GGA-PBEsol predicts that CuHfNbTa in #216 (at the lattice parameters of HfTaNbIr) has a resistivity at 300 K of 23 μΩ cm.